First-principles data

YCI, sheet, isotropic in-plane strain of +2.4% | PBE | DOS within ~0.2 eV of EF: 0.305 states/eV per atom | strain energy Es: 7.363 meV/atom | mean in-plane stress (σxx + σyy)/2 (negative in compression): 2.055 N/m